Simulation summary

Within r²SCAN+rVV10 shifted to the HSE06 gap, Cs₂RuBr₂Cl₄ (I4/mmm) is found to have a computed absorption threshold measured from the band-gap energy of 0.14 eV, a threshold energy for direct absorption of 10 per micrometer of 1.89 eV, an α at 589 nm (direct transitions only) of 0.0061 per μm and an ideal solar cell efficiency η (thickness L = 0.5 μm, direct absorption) of 12.3 %. Within r²SCAN shifted to the HSE06 gap, SmTbCF₂ (P3m1) (remark: 4f levels left out) is found to have a computed absorption threshold measured from the band-gap energy of 0.12 eV, a threshold energy for direct absorption of 10 per micrometer of 2.04 eV, an α at 589 nm (direct transitions only) of 12 per μm and an ideal solar cell efficiency η (thickness L = 0.5 μm, direct absorption) of 23.4 %. Cs₃Cr₂I₉ (cesium chromium iodide) (R-3c) was studied in r²SCAN+U+rVV10 shifted to the HSE06 gap, where its computed absorption threshold measured from the band-gap energy equals 0.16 eV, its threshold energy for direct absorption of 10 per micrometer equals 2.19 eV, its α at 589 nm (direct transitions only) equals 5.9 per μm and its ideal solar cell efficiency η (thickness L = 0.5 μm, direct absorption) equals 20.2 %. PbI₂ (lead iodide) (P6₃mc) was studied in r²SCAN shifted to the HSE06 gap with spin–orbit coupling, where its computed absorption threshold measured from the band-gap energy equals 0.05 eV, its threshold energy for direct absorption of 10 per micrometer equals 2.66 eV, its α at 589 nm (direct transitions only) equals 0.99 per μm and its ideal solar cell efficiency η (thickness L = 0.5 μm, direct absorption) equals 19.7 %. Within r²SCAN+U+rVV10 shifted to the HSE06 gap, WICl₃ (C2/m) is found to have a computed absorption threshold measured from the band-gap energy of 0.15 eV, a threshold energy for direct absorption of 10 per micrometer of 2.88 eV, an α at 589 nm (direct transitions only) of 6.7 per μm and an ideal solar cell efficiency η (thickness L = 0.5 μm, direct absorption) of 27.7 %. Within r²SCAN shifted to the HSE06 gap with spin–orbit coupling, Bi₃AlSe₆ (bismuth aluminum selenide) (Cmc2₁) is found to have a computed absorption threshold measured from the band-gap energy of 0.16 eV, a threshold energy for direct absorption of 10 per micrometer of 1.41 eV, an α at 589 nm (direct transitions only) of 49 per μm and an ideal solar cell efficiency η (thickness L = 0.5 μm, direct absorption) of 27.4 %. AcCuSbH (P3m1) was studied in r²SCAN shifted to the HSE06 gap, where its computed absorption threshold measured from the band-gap energy equals 0.89 eV, its threshold energy for direct absorption of 10 per micrometer equals 2.01 eV, its α at 589 nm (direct transitions only) equals 29 per μm and its ideal solar cell efficiency η (thickness L = 0.5 μm, direct absorption) equals 10.4 %. 3R-ZnIn₂S₄ was studied in r²SCAN+rVV10 shifted to the HSE06 gap, where its computed absorption threshold measured from the band-gap energy equals 0.61 eV, its threshold energy for direct absorption of 10 per micrometer equals 2.64 eV, its α at 589 nm (direct transitions only) equals 3.5 per μm and its ideal solar cell efficiency η (thickness L = 0.5 μm, direct absorption) equals 24.6 %. Bi2CuPdO6 (P21/c) was studied in r²SCAN shifted to the HSE06 gap, where its computed absorption threshold measured from the band-gap energy equals 0.12 eV, its threshold energy for direct absorption of 10 per micrometer equals 2.01 eV, its α at 589 nm (direct transitions only) equals 17 per μm and its ideal solar cell efficiency η (thickness L = 0.5 μm, direct absorption) equals 22.7 %. KCrS₃ (potassium chromium sulfide) (Immm) was studied in r²SCAN+rVV10 shifted to the HSE06 gap, where its computed absorption threshold measured from the band-gap energy equals 0.44 eV, its threshold energy for direct absorption of 10 per micrometer equals 2.51 eV, its α at 589 nm (direct transitions only) equals 0.035 per μm and its ideal solar cell efficiency η (thickness L = 0.5 μm, direct absorption) equals 14.3 %. Within r²SCAN+rVV10 shifted to the HSE06 gap, Ba₂Pa(SH)S₄ (Cmc2₁) is found to have a computed absorption threshold measured from the band-gap energy of 0.24 eV, a threshold energy for direct absorption of 10 per micrometer of 2.99 eV, an α at 589 nm (direct transitions only) of 0.00 per μm and an ideal solar cell efficiency η (thickness L = 0.5 μm, direct absorption) of 9.5 %. Within r²SCAN+U+rVV10 shifted to the HSE06 gap, MnF₅ (manganese fluoride) (Pbcm) is found to have a computed absorption threshold measured from the band-gap energy of 0.06 eV, a threshold energy for direct absorption of 10 per micrometer of 2.83 eV, an α at 589 nm (direct transitions only) of 0.00 per μm and an ideal solar cell efficiency η (thickness L = 0.5 μm, direct absorption) of 16.1 %. NaAuUS₃ (sodium gold uranium sulfide) (Cmcm) was studied in r²SCAN shifted to the HSE06 gap, where its computed absorption threshold measured from the band-gap energy equals 0.12 eV, its threshold energy for direct absorption of 10 per micrometer equals 2.69 eV, its α at 589 nm (direct transitions only) equals 0.00 per μm and its ideal solar cell efficiency η (thickness L = 0.5 μm, direct absorption) equals 11.1 %. Cu₂ZnSnSeS₃ (P1) was studied in r²SCAN shifted to the HSE06 gap, where its computed absorption threshold measured from the band-gap energy equals 0.05 eV, its threshold energy for direct absorption of 10 per micrometer equals 2.05 eV, its α at 589 nm (direct transitions only) equals 11 per μm and its ideal solar cell efficiency η (thickness L = 0.5 μm, direct absorption) equals 31.7 %. CaLuCuSeS2 (Cmcm) was studied in r²SCAN shifted to the HSE06 gap, where its computed absorption threshold measured from the band-gap energy equals 0.75 eV, its threshold energy for direct absorption of 10 per micrometer equals 3.84 eV, its α at 589 nm (direct transitions only) equals 0.00 per μm and its ideal solar cell efficiency η (thickness L = 0.5 μm, direct absorption) equals 8.0 %. CdCo4O8 (C2/m) was studied in r²SCAN+U shifted to the HSE06 gap, where its computed absorption threshold measured from the band-gap energy equals 0.07 eV, its threshold energy for direct absorption of 10 per micrometer equals 2.98 eV, its α at 589 nm (direct transitions only) equals 0.00 per μm and its ideal solar cell efficiency η (thickness L = 0.5 μm, direct absorption) equals 12.7 %.